At the rVV10 level, C$_4$N$_5$Se$_3$ (P$\bar{1}$, no. 2) (at 4.5 GPa) shows a volume of 12.7 Å³ per atom. According to DFT-HSE06, Zn$_4$Cd$_3$SSe$_6$ (Cm, no. 8) (+0.75% uniaxial strain along [010]) has a calculated band gap of 1.93 eV. At the GLLB-SC level, C$_7$H$_8$N$_4$S (P2$_1$, no. 4) shows a calculated smallest direct gap of 4.441 eV. At the DFT-HSE06 level, Co$_3$Ge (P6$_3$/mmc, no. 194) shows a calculated band gap of 0.00 eV.